| formula | space group | method | formation energy from the elements [eV atom⁻¹] |
|---|---|---|---|
| orthorhombic Re3Co3Pt2 | Amm2 | PET-OMat-S (machine-learned potential) | 0.0 |